Calculated properties

perovskite polymorph of NaTaO3, (001) film, +2% biaxial strain, space group P1, pseudocubic axes with a ≤ b, single domain, T = 0 K, constant strain by r2SCAN+rVV10 with PBEsol's Born charges and ε∞ (remark: this method missed its lab check; the cell is polar, so this may be a frozen ferroelectric's response; its force constants are noisier than usual; the soft mode is very sensitive to the pseudopotentials) => smallest principal value of the zero-frequency dielectric tensor 67.7, middle eigenvalue of ε_static 123, static dielectric constant κ along the highest-permittivity principal axis 760
perovskite BaTiO3 with 2 K on the Ba site and 2 Ta on the Ti site in 8 formula units, single SQS, zero stress, Cm, pseudocubic a ≤ b ≤ c, monodomain, 0 K, clamped by DFT-PBEsol (remark: the same calculation in r2SCAN+rVV10 missed its lab check; the cell is polar, so this may be a frozen ferroelectric's response) => smallest principal value of the zero-frequency dielectric tensor 37.3, middle eigenvalue of ε_static 66.0, static dielectric constant κ along the highest-permittivity principal axis 84.9